{"compound": "α-cristobalite SiO2(101) with 4.9 single silanols per nm²", "system": "band of the symmetric C-H stretch of CH2 bonded to C and Zn (one mode per cell) at the reacting site after the step O-SiMe3* + ZnEt2 → O-ZnEt* + SiMe3Et (earlier: SiMe3(NMe2) binds at O-H and loses NMe2 as HNMe2), 1.6 nm² cell", "method": "r2SCAN+rVV10", "remark": "the product may have lower forms", "bond length averaged over the stretching bonds [Å]": 1.099, "bond-projected interatomic force constant in Cartesian coordinates [eV/Å²]": 28.5}
{"compound": "monoclinic hafnium oxide", "system": "Nb_{Hf}-Lu_{Hf} pair, minimum-energy configuration at every charge state", "method": "DD-r2SCAN", "remark": "the supercell may bias an open shell's anisotropy; not checked against measurements", "dΔE_f/dε for (001) in-plane biaxial strain (positive in tension), q = +1, εF = 0 at the VBM [meV/%]": -28, "first derivative of the defect formation energy with respect to tensile strain, [100] uniaxial stress, q = +1, Fermi level pinned at the top of the valence band [meV/%]": 8}
{"compound": "diamond-cubic germanium", "system": "Cu_{Ge} center, at the measured lattice, charge -2, spin 1/2, about Cs symmetry, nucleus: Ge with 4 Ge at 2.45 to 2.46 Å, 2.46 Å from the atom with the most spin, mean of 2 alike", "method": "r2SCAN on HSE06 geometries", "remark": "probably depends on the cell's size; sensitive to the k-mesh; the isotropic part lacks core polarization", "⁷³Ge Fermi contact hyperfine interaction [MHz]": -7.69, "⁷³Ge anisotropic hf coupling A_aniso (A∥ = A_iso + 2A_aniso) [MHz]": -1.45}
{"compound": "H/Si(100)-(2×1) at 1 ML coverage (one H on each dimerized Si)", "system": "band of the O-C stretch of CH3 bonded to O (mixed with the rock of CH3 bonded to O; one mode per cell) at the reacting site after the step Si-H* + Hf(MeCp)2Me(OMe) → Si-Hf(MeCp)2(OMe)* + CH4, 1.2 nm² supercell", "method": "rev-vdW-DF2", "remark": "the product may have lower forms", "wave number (harmonic) [1/cm]": 1130}
{"compound": "β-gallium oxide", "space_group": "C2/m, #12", "system": "Zr_{Ga}-Ca_{Ga} pair, minimum-energy configuration at every charge state", "method": "HSE06 hybrid DFT", "remark": "the supercell may bias an open shell's anisotropy; not checked against measurements", "dΔE_f/dε for (001) in-plane biaxial strain (positive in tension), q = +1, εF = 0 at the VBM [meV/%]": -356, "first derivative of the defect formation energy with respect to tensile strain, [100] uniaxial stress, q = +1, Fermi level pinned at the top of the valence band [meV/%]": -77}
{"compound": "bare (110) facet of InP", "system": "etch step (*P)2(*PBr)InBr → the surface without it + InBr(g) (InBr leaving; once the site has reacted with 1 Br2), surface unit cell of 1.47 nm²", "method": "rev-vdW-DF2//r2SCAN+rVV10", "remark": "not checked against measurements; a lower path may exist; a spin crossing wasn't calculated", "activation energy [eV]": 2.14, "max_(i<j) (Ej − Ei) along the reaction path, including desorption [eV]": 2.14}
{"compound": "cubic lanthanum oxide", "space_group": "Ia-3, #206", "system": "Pt_{La} center, 24d site, 6-fold O coordination, mean distance 2.45 Å", "method": "r2SCAN with HSE06 band edges", "remark": "spin-orbit coupling matters here, and is left out; less sure for a partly filled d or f shell; r2SCAN misplaces the host's 4f levels; the host's gap may be too narrow", "triple donor level (3+/2+) above Ev [eV]": 0.81, "triple donor level (3+/2+) below Ec [eV]": 4.11, "double donor level (2+/+) above Ev [eV]": 1.45, "double donor level (2+/+) below Ec [eV]": 3.48, "transition level (-/3-) above Ev [eV]": 2.92, "transition level (-/3-) below Ec [eV]": 2.00}
{"compound": "InGaZnO4 (amorphous, surface OH: 6.9 nm⁻²)", "system": "band of the O-H stretch of hydrogen-bonded OH bonded to two Zn (one mode per cell) at the reacting site before the step O-AlCl2* + H2O → O-AlCl(OH)* + HCl (earlier: AlCl3 monomer binds at O-H and loses Cl as HCl), 1.2 nm² supercell", "method": "r2SCAN+rVV10", "remark": "such values missed their lab check in r2SCAN+rVV10; one small patch, and a learned potential made the glass; rough for a hydrogen-bonded group", "anharmonic wavenumber estimated from a Morse potential [1/cm]": 3452}
{"compound": "B4 zinc oxide", "system": "Rh_{Zn} center, charge +2, spin 1/2, about Cs symmetry, nucleus: O with 3 Zn at 2.02 to 2.03 Å and 1 Rh at 2.05 Å, 2.05 Å from the atom with the most spin", "method": "r2SCAN on HSE06 geometries", "remark": "in a test radical the isotropic part was over 25% off the all-electron value", "isotropic hyperfine interaction with the oxygen-17 nucleus [MHz]": -2.26, "A_dip(¹⁷O) (A∥ = A_iso + 2A_dip) [MHz]": -1.95}
{"compound": "interstitial N2 molecule in a-GaZnO with Ga:Zn = 1:2", "system": "mean over sites next to voids", "method": "DD-PBE0 + transition-state theory with r2SCAN prefactors", "remark": "a learned potential made the glass; not checked against measurements; a lower hop is often missed; one hop doesn't show how mobile it is", "log10 of the lowest-barrier hop rate per second for N2 migration, charge 0, at 100 °C": -10.0, "log10 of the lowest-barrier hop rate per second for N2 migration, charge 0, at 250 °C": -3.8, "log10 of the lowest-barrier hop rate per second for N2 migration, charge 0, at 400 °C": -0.3}
{"compound": "reaction Ru(CH2CHCH2)2(cod)* + O* → Ru(CH2CHCH2)(CH2CCH2)(cod)* + OH* on Ru(0001) precovered with 7.5 O per nm²", "system": "1.59 nm² cell, cod: 1,5-cyclooctadiene", "method": "harmonic transition-state theory on r2SCAN+rVV10//rev-vdW-DF2", "remark": "the same calculation in rev-vdW-DF2 missed its lab check on clean surfaces' barriers; may be too fast, as any rise to the separated fragments isn't counted", "lg(kf/s⁻¹) at 200 °C, site-normalised, unit coverages": -3.8, "lg(kf/s⁻¹) at 300 °C, site-normalised, unit coverages": -0.9, "lg(kf/s⁻¹) at 400 °C, site-normalised, unit coverages": 1.1}
{"compound": "amorphous In-Zn-O with In:Zn = 1:5", "system": "Zn atom (bonded to 4 O at 1.94 to 1.98 Å), defect-free quenched configuration #6", "method": "LAK on r2SCAN geometries", "remark": "such values missed their lab check; a learned potential made the glass", "⁶⁷Zn NQCC (C_Q) [MHz]": 9.3}
{"compound": "amorphous In-Zn-O with In:Zn = 5:1", "system": "O atom (bonded to 4 In; 2.99 Å from the defect) at an O vacancy (charge +2; the missing O was bonded to 3 In; nearest metals In at 2.2 Å, In at 2.4 Å, In at 2.7 Å, Zn at 2.9 Å and In at 3.4 Å)", "method": "HSE06 on r2SCAN geometries", "remark": "such values missed their lab check; a learned potential made the glass", "nuclear quadrupole coupling constant C_Q of ¹⁷O [MHz]": 1.78}
{"compound": "gaseous dmamp", "system": "name: 1-dimethylamino-2-methyl-2-propoxyl radical", "method": "G0W0@ωB97X-D3(BJ)//ωB97X-D3(BJ)", "remark": "not checked against measurements", "binding energy of occupied level 25 counted down from the HOMO, degenerate levels counted once [eV]": 24.4, "binding energy of occupied level 26 counted down from the HOMO, degenerate levels counted once [eV]": 28.7, "binding energy of occupied level 27 counted down from the HOMO, degenerate levels counted once [eV]": 29.7, "binding energy of occupied level 28 counted down from the HOMO, degenerate levels counted once [eV]": 30.8}
{"compound": "reaction IrO(EtCp)* → IrO* + (EtCp)* on Ir(100)", "method": "RPBE//rev-vdW-DF2", "remark": "an adsorbate's ring lies on the surface, and has nearly left its metal", "Ea from the adsorbed reactant [eV]": 0.23}
{"compound": "second intermediate species formed as HF splits the gallium–arsenic bond of Ga(OH)2(H2O)-AsH2 (a cluster mimicking GaAs) in aqueous solution", "system": "2 further explicit waters, etchant at 1 mol/L, a path on which the metal first binds the new group; at this point: with the bond whole and a new group other than water on the metal", "method": "B3LYP-D4/C-PCM", "Ga–As_LG distance (LG: leaving group) [Å]": 2.799, "interatomic distance between Ga and F in the new bond [Å]": 1.840, "entering group–reaction centre–leaving group bond angle [°]": 86}